(11-20) Al2 Ca1 Si2 surface (space group P-3m1), 4.1 Å film | DFT-PBE | ionization potential (IP): 4.11 eV